Simulation summary

the study of a defect (r2SCAN+rVV10, against HSE06's band edges) gives H in an interstitial position in monoclinic AgCl6K2Sb (No. 14) a defect formation energy E_f (EF at midgap, most favorable chemical potentials) of 1.61 eV and an E_f(H_i⁺, EF = E_VBM) of 0.63 eV.
the study of a defect (r2SCAN+rVV10, against HSE06's band edges) gives interstitial H in BaMg2Sb2 (Pnma) a defect formation energy E_f (EF at midgap, most favorable chemical potentials) of 1.28 eV.
the study of a defect (r2SCAN, against HSE06's band edges) predicts that P on S's site in Li2Mg3S4 (R-3m) has a defect formation energy E_f (EF at midgap, most favorable chemical potentials) of 0.66 eV.
the study of a defect (r2SCAN+rVV10, against HSE06's band edges, with one trapped carrier's self-interaction removed) gives H in an interstitial position in suredaite (PbS3Sn) a defect formation energy E_f (EF at midgap, most favorable chemical potentials) of 0.82 eV.